Computed values

We ran HISS on S added to a Si dangling bond backed by two C and one N, near the interface between nitrided SiO2 and the (11-20) face of 4H-SiC (site 0.7 Å into 4H-SiC from slab interface 2) (remark: one site in one model; shallow levels aren't counted; a lower structure may be missing) and found that its stable charge state at the VBM of 4H-SiC is 0.00 e and its defect charge state with the Fermi level at the conduction band edge of 4H-SiC is -1 e.